gas-phase reaction Cr(C2H4)(CO)5 → Cr(C2H4)(CO)4 + CO
functional: ωB97M(2)//PBE0-D3(BJ)
remark: this method missed its lab check
bond dissociation enthalpy, ΔH_298: 155.0 kJ/mol

elementary step SiF* + H* → HF* + Si* on Mo3Si(110) with Si termination
functional: rev-vdW-DF2
dTS(F-Si), breaking bond: 2.01 Å
transition-state F–H distance for the bond being formed: 1.18 Å
modulus of the imaginary harmonic frequency of the transition structure on a rigid slab: 1102 cm⁻¹
net Bader charge on the adsorbate in the activated complex: -0.16 e
zero-point energy contribution to the forward activation barrier: -0.11 eV